First-principles data

Formula; Symmetry; System; Functional; Energy relative to the unstrained cell [meV/atom]; Mean in-plane stress, positive in tension [GPa]
InGaN2; P-4m2; +0.5% biaxial strain in the (001) plane; PBE+D4; 0.315; 0.895
WMoSe4; P-3m1; +1.5% biaxial strain in the (0001) plane; GFN1-xTB (tight binding); 4.709; 2.526